Simulation summary

titanium trialuminide in P63/mmc, No. 194
functional: r²SCAN
unit-cell edge length a: 5.532 Å
c: 4.711 Å

MgCd2Zn2Se5 (magnesium cadmium zinc selenide) in R3m, No. 160, V_Se^{0} defect (next to 1 Cd and 3 Mg), simulation box of 40 atoms
functional: HSE
calculated maximum bandgap in the neighbourhood of the Fermi energy: 1.930 eV
calculated E_gap (HOMO-LUMO): 1.930 eV

Cs2YbCl4 (cesium ytterbium chloride) in I4/mmm, No. 139, (100) surface, slab thickness = 5.3 Å
functional: r²SCAN
surface energy γ: 0.19 J/m²

Mg2ScVO6 (magnesium scandium vanadium oxide) in R3, No. 146
functional: HSE
calculated maximum bandgap in the neighbourhood of the Fermi energy: 3.816 eV
calculated E_gap (HOMO-LUMO): 3.816 eV